Crystal	Space group	Case	Method	Remark	Result
rhombohedral BaFeSb2O6	R3	-	LDA+U	-	largest atomic spin magnetic moment 3.623 Bohr magnetons
orthorhombic francium potassium manganese fluoride FrKMnF5	Pmmm	under +3.6% shear between [001] and [100]	M05-2X	-	largest atomic spin magnetic moment 3.739 Bohr magnetons
monoclinic C8H32B6CrO2	P21/c	at 1.5 GPa	r²SCAN+SOC	not the ground state; doubtful: the cells may be in different spin or electronic states, so their differences needn't come from the stated change	largest atomic spin magnetic moment 3.579 Bohr magnetons; highest atom-resolved orbital moment mL in absolute value 0.017 Bohr magnetons
orthorhombic Au4MnNiGe2S8	Amm2	-	hybrid DFT (HSE06)	-	largest atomic spin magnetic moment 4.389 Bohr magnetons